DFT results

Ba5CaSi12 (C2/m), long dopant–dopant distance | mBEEF | D(E) averaged from about 0.4 eV below to about 0.4 eV above EF 0.491 states/eV per atom
BaPd2Ag4 (I4/mmm), neutral Ba vacancy, 28-atom cell | DFT-HSE06 | D(E) averaged from about 0.4 eV below to about 0.4 eV above EF 0.274 states/eV per atom
CaRu2P2 (I4/mmm), Mg substitutional on Ca, on 1 of 5 sublattice sites | DFT-PBEsol | D(E) averaged from about 0.4 eV below to about 0.4 eV above EF 0.326 states/eV per atom
Ag4Al3 (I4mm), Ni substitutional on Al (site 3 of 3), on 1 of 15 sublattice sites | DFT-r2SCAN (remark: doubtful) | D(E) averaged from about 0.4 eV below to about 0.4 eV above EF 0.289 states/eV per atom
Sr2RuCo3Ge4 (C222), Pb substitutional on Ge (next to 4 Co), on 1 of 12 sublattice sites | DFT-r2SCAN | D(E) averaged from about 0.4 eV below to about 0.4 eV above EF 0.538 states/eV per atom
SrLaCa2Au4Ga4 (C2/m) | BLYP | D(E) averaged from about 0.4 eV below to about 0.4 eV above EF 0.602 states/eV per atom
Mg3Pd4Sb (R-3m) | DFT-PBEsol | D(E) averaged from about 0.4 eV below to about 0.4 eV above EF 0.316 states/eV per atom
NbMoSn2S8 (Pmm2) | BEEF-vdW | D(E) averaged from about 0.4 eV below to about 0.4 eV above EF 0.487 states/eV per atom
alpha-SnO, Tl substitutional on Sn, on 1 of 16 sublattice sites | DFT-HSE06 | D(E) averaged from about 0.4 eV below to about 0.4 eV above EF 0.067 states/eV per atom
Hf11WO3 (P-1), middle dopant pair | DFT-r2SCAN | D(E) averaged from about 0.4 eV below to about 0.4 eV above EF 0.571 states/eV per atom
V (Im-3m), Pb on a lattice site, on 1 of 54 sublattice sites | DFT-PBEsol | D(E) averaged from about 0.4 eV below to about 0.4 eV above EF 1.469 states/eV per atom
WSn3S4Se4 (R3m), neutral Sn vacancy, 48-atom cell | DFT-r2SCAN | D(E) averaged from about 0.4 eV below to about 0.4 eV above EF 0.304 states/eV per atom
La2Rh4AuAs3 (P-4m2) | HISS | D(E) averaged from about 0.4 eV below to about 0.4 eV above EF 0.330 states/eV per atom
RuCuCo2Al4 (I4/mmm), neutral Cu on the Ru site, calculated in a cell of 32 atoms | DFT-PBEsol | D(E) averaged from about 0.4 eV below to about 0.4 eV above EF 0.414 states/eV per atom
Co2Pd7Ni5 (P3m1) | optPBE-vdW | D(E) averaged from about 0.4 eV below to about 0.4 eV above EF 1.462 states/eV per atom | DOS spin polarization near EF -59.62 % | largest single-site spin moment (m_max) 1.976 Bohr magnetons
IrCu7 (Fm-3m) | DFT-PBEsol | D(E) averaged from about 0.4 eV below to about 0.4 eV above EF 0.513 states/eV per atom